{"compound": "activated complex through which Rh(CH2CHCH2)(CO)2 and Si2H6 exchange ligands in the gas phase to form RhH(CO)2 and CH2CHCH2SiH2SiH3", "system": "2-step reaction in the singlet state, step 2", "method": "ωB97X-D3(BJ)", "Rh-C distance (bond that the reaction breaks) [Å]": 2.23, "Rh-C Mayer bond order (bond that the reaction breaks)": 0.99, "Si-H distance (bond that the reaction breaks) [Å]": 3.05, "Si-H Mayer bond order (bond that the reaction breaks)": 0.00, "Rh-H distance (bond that the reaction forms) [Å]": 1.58, "Rh-H Mayer bond order (bond that the reaction forms)": 0.80}
{"compound": "Ta", "space_group": "Im-3m", "system": "interstitial S", "method": "LAK + defect scattering theory", "residual resistivity in the dilute limit [μΩ cm per at.%]": 8.80}